1. Sc8C3NS3 (space group R-3m): r2SCAN minimum Sc–C interatomic distance 2.31 Å, minimum Sc–N interatomic distance 2.32 Å, minimum Sc–S interatomic distance 2.60 Å
2. RhTa3S6 (space group P6322): r2SCAN minimum Rh–S interatomic distance 2.42 Å, minimum Ta–S interatomic distance 2.45 Å
3. HfH2S (space group R3m): r2SCAN minimum Hf–H interatomic distance 2.00 Å, smallest hydrogen–hydrogen separation d_min 2.03 Å, minimum H–S interatomic distance 2.46 Å
4. CuInTeO6 (space group P4_2nm): r2SCAN minimum Te–O interatomic distance 1.93 Å, minimum Cu–O interatomic distance 2.00 Å, minimum In–O interatomic distance 2.11 Å
5. PtCuAu6 (space group P4/mmm): r2SCAN smallest gold–gold separation d_min 2.81 Å, minimum Cu–Au interatomic distance 2.84 Å, minimum Pt–Au interatomic distance 2.86 Å
6. Fr2CoF6 (space group Fm-3m): r2SCAN+U minimum Co–F interatomic distance 1.79 Å, minimum Fr–F interatomic distance 3.26 Å
7. Na2TlNbSe4 (space group Fmm2): r2SCAN+rVV10 minimum Nb–Se interatomic distance 2.40 Å, minimum Na–Se interatomic distance 2.93 Å, minimum Tl–Se interatomic distance 3.17 Å
8. Rb2LiPdBr6 (space group R-3m): r2SCAN+rVV10 minimum Pd–Br interatomic distance 2.55 Å, minimum Li–Br interatomic distance 2.62 Å, minimum Rb–Br interatomic distance 3.60 Å